First-principles data

Compound & Symmetry & Case & Method & Remark & Ionization potential [eV] \\
\hline
Ga6Te2Se3S & Cm, monoclinic & sheet, number of layers: 2 & HSE06+D3(BJ) & doubtful & 5.95 \\
LaBiO3 (010) surface & P21/c, monoclinic & 6.3 Å thick & HSE06 & - & 5.56 \\
CdHg2S3 (010) surface & Cc, monoclinic & 12.4 Å thick & HSE06 & - & 6.17 \\
HgBiAs & R3m & (11-20) surface, 8.0 Å film & r2SCAN & - & 4.53 \\
cupric sulfate (CuSO4) & P21/m, monoclinic & sheet, 1 ML & optB86b-vdW+SOC & not the ground state & 7.28 \\
FrLuS2 (11-20) surface & R-3m, rhombohedral & 4.0 Å thick & sX-LDA & - & 5.50 \\
CmCl3 (0001) surface & P63/m, hexagonal & 8.2 Å thick & PBEsol & - & 6.70 \\
GaAlSeS & P3m1, trigonal & sheet, 1 ML & N12-SX & doubtful & 5.93 \\
InAlO3 (100) surface & Pnma, orthorhombic & 10.5 Å thick & rSCAN & - & 7.04 \\
PbMnBr4 & P2/m, monoclinic & sheet, number of layers: 3 & r2SCAN+D3(BJ) & - & 6.75 \\
Sr2Cu2ZnO2S2 (100) surface & I4/mmm, tetragonal & 4.0 Å thick & HSE06 & - & 2.72 \\
ZnInPS & R3m & (11-20) surface, 16.0 Å film & r2SCAN+D3(BJ) & - & 5.58 \\